Computed values

Calculations on tetragonal YPaO4 (space group I41/amd, tetragonal) with r²SCAN+rVV10 yield a formation energy of -4.08 eV per atom.